Simulation summary

Task: estimate the DFT-r2SCAN result for wurtzite GaN doped with 4.17% Gd on the cation sites (σ = 0, single SQS configuration, Ga46Gd2N48) (remark: not checked against measurements).
Answer: ε11^S (static, ⊥ c) 9.96 and ε33^S (static) 11.08

Q: What does r2SCAN+rVV10 with PBEsol's Born charges and ε∞ give for rutile TiO2 ((101) film strained 50% of the way to the lattice of WO2, space group P1, the ideal rutile cell's axes, single domain at 0 K and fixed strain) (remark: this method missed its lab check; the field probably drives it into or near another form; its symmetry isn't settled; r2SCAN+rVV10 missed a lab check of how strain shifts anatase's soft mode; undoped rutile TiO2 comes out much too soft)?
A: The out-of-plane polarization change ΔP⊥ under a field of 1 MV/cm applied in the softer sense is 31.50 μC cm⁻² and the stored energy density U (E = 1 MV/cm, out of plane, softer polarity) is 20.06 J/cm³.

Q: What does RPBE give for P at the Σ7 (321)[-111] symmetric tilt grain boundary in bcc W (one solute atom per 0.94 nm²) (remark: only its sign in r2SCAN was checked against measurements)?
A: The ΔW_sep per solute atom (Rice-Wang), solute at the most stable site of either fracture surface, negative for embrittlement is -1.33 eV.

Q: What does PBE0-D3(BJ)//ωB97X-D3(BJ) give for the CF2I⁺ + CF3 + 2e⁻ channel in electron ionization of gas-phase C2F5I (parent molecule: pentafluoroiodoethane)?
A: The thermochemical reaction threshold ΔE(0 K) is 11.76 eV.

Task: estimate the DFT-r2SCAN result for B migration by the interstitial mechanism in alpha-quartz SiO2 (P3221) (path: the lowest for long-range travel along one line, charge +3) (remark: a rival form or path lies close; not checked against measurements).
Answer: activation volume for migration (positive when the barrier increases with pressure) -4.7 Å3, strain derivative of the migration barrier for biaxial strain in the (001) plane (tensile positive) 19 meV/%, lowest (signed) strain coefficient of the migration energy among orientations, under uniaxial tension along [100] -15 meV/% and largest (most positive) strain coefficient of the migration energy among orientations, under uniaxial tension along [100] 22 meV/%

Task: estimate the DFT-r2SCAN result for N hopping between interstitial positions in NiSi (Pnma) (at the highest-energy saddle point for 3D diffusion, N coordinated by 2 Si and 2 Ni).
Answer: lower vibrational energy ħω of N perpendicular to the migration path (host atoms fixed) 37 meV and higher N vibrational frequency ħω normal to the jump path in a rigid host lattice 118 meV

Task: estimate the harmonic transition-state theory on r2SCAN+rVV10//rev-vdW-DF2 result for the reaction Rh(acac)(CO)* → Rh(CO)* + acac* on Al/Rh-terminated RhAl(110) (acac: acetylacetonate) (remark: the same calculation in rev-vdW-DF2 missed its lab check on barriers).
Answer: log10 of the rate constant of the forward reaction in s⁻¹ at 200 °C 4.4, log10 of the rate constant of the forward reaction in s⁻¹ at 300 °C 6.1, log10 of the rate constant of the forward reaction in s⁻¹ at 400 °C 7.2 and 300 °C reverse rate constant per site at unit coverages, log10(k/s⁻¹) 9.8

Task: estimate the CCSD(T)//PBE0-D3(BJ) result for the gas-phase reaction Ge(NMe2)2(OiPr)2 → Ge(NMe2)2(OiPr) + OiPr (remark: not checked against measurements).
Answer: bond dissociation enthalpy at 298 K 405.8 kJ/mol

Task: estimate the PBEsol on r2SCAN geometries result for a single Tl atom inserted into an amorphous SiCN:H network with 39 at.% H (mean over the most stable site of each cell) (remark: not checked against measurements; the glass is a bond-switching model; a charge between them is left out, as it didn't stay on the guest; inside a band).
Answer: (3+/+) transition level above the valence band -0.57 eV

Task: estimate the DFT-r2SCAN result for 4H-SiC (P63mc) with B on 6.25% of the Si sites (3.0×10²¹ cm⁻³) (periodic array of neutral dopants, site beside 4 C (hexagonal), at the undoped r2SCAN lattice, site symmetry 3m, no spin-orbit coupling) (remark: the same calculation in HSE06 missed its lab check; another form is close in energy, and other methods may prefer it).
Answer: plasma effective mass of holes (undoped host, rigid bands, same carrier density) 1.13 m_e and unscreened Drude plasma frequency of the pure host with equivalent rigid-band hole doping 1.92 eV

Q: What does LAK on r2SCAN geometries give for an O atom (bonded to 2 In and 1 Ga; 2.79 Å from the defect) at an O vacancy (charge 0; the missing O was bonded to 3 In and 1 Ga; nearest metals In at 2.0 Å, Ga at 2.0 Å, In at 2.2 Å, In at 2.5 Å and Zn at 3.5 Å) in a-InGaZnO4 at a low density of 4.75 g/cm³ (remark: such values missed their lab check; a learned potential made the glass; the sign means little, as η is near 1)?
A: The ¹⁷O quadrupole coupling constant (C_Q) is 3.20 MHz.

Task: estimate the r2SCAN+rVV10//rev-vdW-DF2 result for cleavage of oxygen from surface-bound CH3O, with CH3 and O both staying adsorbed, on θ-CuAl2(001) terminated by aluminum (remark: the same calculation in rev-vdW-DF2 missed its lab check).
Answer: Ea from the adsorbed reactant 1.16 eV

Q: What does RPBE on r2SCAN geometries give for a Ni-for-Hf substitution in HfN (Fm-3m) (chemical-potential range limited by precipitation of the pure elements or by vacancies forming spontaneously, without other compounds as competing phases) (remark: not checked against measurements)?
A: The solution energy of Ni under Hf-rich conditions, relative to bulk Ni is 2.29 eV and the solution energy of Ni under N-rich conditions, relative to bulk Ni is 1.53 eV.

Task: estimate the ωB97M-V with measured sublimation enthalpies and rev-vdW-DF2's formation energy of the solid result for the reaction Ti(N(CH3)2)2Cl2(g) + Al(CH3)3(g) + 3/2 H2(g) → TiAl(s) + 2 CH3NCH2(g) + 3 CH4(g) + 2 HCl(g) (remark: this method missed its lab check).
Answer: change in enthalpy on reaction, ΔH, at 298 K 2.53 eV

Q: What does r2SCAN with HSE06 band edges give for a Na interstitial defect in MgO (under the most favourable growth conditions for the dopant, Δμ_Na = 0 eV relative to the elemental phase) (remark: a lower state may be missing; not checked against measurements)?
A: The E_f(q = +1, EF = E_VBM) is 3.08 eV and the formation energy with the Fermi level at midgap is 6.35 eV.

Q: What does DFT-r2SCAN give for wurtzite Al0.67Sc0.33N:Zn (18.8% of cation sites) with compensating N vacancies (6.25% of N sites) (σ = 0, single SQS configuration, Al23Sc16Zn9N45) (remark: the same calculation in HSE06 missed its lab check)?
A: The calculated band gap Eg (counting any defect levels) is 1.5 eV.

Task: estimate the DFT-r2SCAN result for CaMg2 (P63/mmc).
Answer: a-axis lattice constant 6.227 Å and c-axis length 10.101 Å
As measured, it has a = 6.22, c = 10.1 Å (MgZn2 type (C14)).

Task: estimate the DFT-r2SCAN result for S substituting for Si at the coincidence interface of Si-terminated CoSi2(111) with N-terminated wurtzite AlN(000-1) (solute at the most compressed of the Si sites, 1.10 nm² of interface per solute, matching 9:13 surface unit cells, rotated 13.9°, AlN at 0.7% and 0.7% strain) (remark: not checked against measurements; an idealized interface, with no sites tried inside the AlN).
Answer: segregation energy from substitutional solution in the CoSi2 bulk (negative when the solute is bound) 1.16 eV

Q: What does r2SCAN (VASP) give for B on In's site at the intrinsic stacking fault on (111) in InP (F-43m) (net charge 0 e) (remark: not checked against measurements; no larger than its uncertainty)?
A: The change in the fault energy per 1% of sites (of the In sites, estimated for a dilute random solution) is 0.1 mJ/m².

Q: What does detailed balance with unit sticking on RPBE//rev-vdW-DF2 give for Ir(CH2CHCH2)3/Ir(211) (remark: the same calculation in rev-vdW-DF2 missed its lab check on binding energies)?
A: The log10 k_des (s⁻¹) at 200 °C is -11.6, the log10 k_des (s⁻¹) at 300 °C is -6.2 and the log10 k_des (s⁻¹) at 400 °C is -2.5.

Q: What does ωB97M-V//r2SCAN+rVV10 give for the etch reaction CdF2(s) + CH3COOH(g) → CdF(CH3COO)(g) + HF(g) of bulk CdF2 (Fm-3m) (remark: only r2SCAN+rVV10 has a lab check's verdict)?
A: The total reaction energy per atom removed is 2.85 eV.

Q: What does r2SCAN with HSE06 band edges give for a Be-for-Si substitution in beta-Si3N4 (at the chemical-potential limit giving the lowest formation energy, Δμ(Be) = -1.91 eV, Δμ(Si) = -1.6 eV (elemental references)) (remark: not checked against measurements)?
A: The E_f(q = 0, EF = E_VBM) is 4.16 eV, the E_f(q = -1, EF = E_VBM) is 5.16 eV, the E_f(q = -2, EF = E_VBM) is 6.92 eV and the formation energy with the Fermi level at midgap is 1.15 eV.

Task: estimate the HSE06 on r2SCAN geometries result for an In atom (bonded to 6 O; 3.02 Å from the defect) at interstitial H (charge +1; as a hydroxyl; nearest metals In at 2.5 Å, In at 2.5 Å, In at 3.0 Å, In at 3.0 Å and In at 3.0 Å) in amorphous In-Ga-Zn oxide (In:Ga:Zn = 5:1:3) (remark: such values missed their lab check, which had only other elements; a learned potential made the glass).
Answer: quadrupole coupling constant C_Q of ¹¹⁵In -146 MHz

Q: What does rev-vdW-DF2 give for the reaction NH3* → NH2* + H* on Ru(0001) precovered with 1.3 dmbd per nm² (1.59 nm² cell, dmbd: 2,3-dimethylbutadiene)?
A: The r(N···H) of the scissile bond in the transition structure is 1.56 Å, the magnitude of the imaginary vibrational wavenumber at the saddle point, slab kept rigid is 1134 1/cm, the net adsorbate charge at the transition state from Bader analysis is -0.29 e and the zero-point energy correction to the forward activation energy is -0.26 eV.

Q: What does PBE0-D3(BJ) give for gaseous V(O)H3?
A: The R(V-O), central atom-ligand is 1.534 Å, the R(V-H), central atom-ligand is 1.628 Å, the central V atomic charge from intrinsic atomic orbitals is 1.14 e and the q_Bader(V), central atom is 1.85 e.

Q: What does transition-state theory on r2SCAN-D4//PBE0-D3(BJ) give for the gas-phase reaction Rh(tfac)3 + H2 → RhH(tfac)2 + Htfac (tfac: trifluoroacetylacetonato) (remark: not checked against measurements; oxidative addition wasn't searched)?
A: The log10(k_obs/s⁻¹) under pseudo-first-order conditions, 100 Pa co-reactant, 200 °C is -12.5, the log10(k_obs/s⁻¹) under pseudo-first-order conditions, 100 Pa co-reactant, 300 °C is -9.5 and the log10(k_obs/s⁻¹) under pseudo-first-order conditions, 100 Pa co-reactant, 400 °C is -7.4.

Q: What does ωB97M-V/SMD//B3LYP-D4 give for the first intermediate in the aqueous cleavage of the Si-Si bond of Si(GeH3)2(OH)-SiH3 (a cluster model of SiGe) by OH⁻ (3 further explicit waters, etchant at 1 mol/L, associative path; at this point: adduct)?
A: The Wiberg bond index of the Si–Si bond to the leaving group is 0.92, the net atomic charge of the silicon centre from intrinsic atomic orbitals is 0.89 e and the IAO atomic charge on the departing Si atom is 0.29 e.

Q: What does ωB97X-D3(BJ) give for gaseous Ge(tBu)Cl3⁺ (doublet, cation of: (tert-butyl)trichlorogermane)?
A: The distance from central Ge to ligand C is 2.289 Å, the distance from central Ge to ligand Cl is 2.083 Å, the angle between the Ge–C and Ge–Cl bonds is 104 deg and the chlorine–germanium–chlorine angle is 114 deg.

Task: estimate the rev-vdW-DF2 result for the reaction Al(EtCp)Cl2* → Al(EtCp)Cl* + Cl* on Al/Ir-terminated IrAl(110).
Answer: r(Al···Cl) of the scissile bond in the transition structure 2.88 Å, magnitude of the imaginary vibrational wavenumber at the saddle point, slab kept rigid 70 1/cm, net adsorbate charge at the transition state from Bader analysis -0.30 e and zero-point energy correction to the forward activation energy -0.02 eV

Task: estimate the r2SCAN on r2SCAN+rVV10 geometries result for a surface O atom (bonded to H and Zn, and to W of the adsorbate; 0.8 Å above the adsorbate-free surface's top heavy atom) beside the adsorbed product of the step O-H* + WF6 → O-WF5* + HF on hydroxylated wurtzite ZnO(0001) surface with 5.6 OH per nm² in bridge sites (at a coverage of 0.92/nm²) (remark: the slab has an unscreened polarization field; the product may have lower forms).
Answer: initial-state Bader charge of O (no core hole) -1.24 e

Task: estimate the dielectric-dependent range-separated hybrid r2SCAN result for F_Te point defect in suspended monolayer 2H-WTe2.
Answer: largest stable q (signed) 1 e and lowest stable charge state -1 e

Q: What does B2GP-PLYP-D3(BJ)//ωB97X-D3(BJ) give for the reaction AcOH(g) + e⁻ → CH3CO(g) + OH⁺(g) + 2e⁻ (parent molecule: acetic acid) (remark: this method's mean absolute error is over its lab check's limit)?
A: The thermochemical reaction threshold ΔE(0 K) is 17.49 eV.